Calculated properties

V2NbCu3 (No. 123) (with the lattice vectors of V2NbIr3) was studied in PBEsol, where its incompressibility equals 124 GPa.
Within PET-OMat-S (machine-learned potential), PdPt2BiTe (No. 11) (remark: doubtful: it relaxed to a cell whose proportions differ from the given one's by over 8%) is found to have an incompressibility of 51 GPa.
Sr3RuO6 (No. 148) was studied in SevenNet-l3i5 (machine-learned potential), where its incompressibility equals 90 GPa.
ordered Pb2ZnSe2.5Te0.5 (No. 164) was studied in PBEsol, where its incompressibility equals 58 GPa.
Within PBEsol, In6GaP7 (No. 146) is found to have an incompressibility of 69 GPa.
Within PET-OMat-S (machine-learned potential), GaAlNSb (No. 26) is found to have an incompressibility of 76 GPa.
Within PET-OMat-S (machine-learned potential), Cu3GaTe4 (No. 121) is found to have an incompressibility of 51 GPa.
Within MACE-MPA-0 (machine-learned potential), VRu2MoN4 (No. 156) is found to have an incompressibility of 289 GPa.